Formula  Case  Method  Remark  Transition level above valence band of Si (+2/+1) [eV]  Transition level above valence band of Si (+1/0) [eV]  Transition level above valence band of Si (-1/-2) [eV]
Si vacancy near the SiO2/Si(111) interface  4.0 Å into the Si from interface 1, Si coordination 4  DFT (r2SCAN)  one site in one model; one charge is only metastable; a nearby site is lower; a lower state of another sort isn't counted; the same calculation in HSE06 missed its lab check  -0.66  -0.27  0.92